When Fe2NiB (I-4) is calculated with r²SCAN+DMFT at 600 K with a fixed double counting, paramagnetic, from the conductivity under 0.5 eV, the plasma energy ħω_p from σ1(ω) below 0.5 eV in dynamical mean-field theory is 4.46 eV.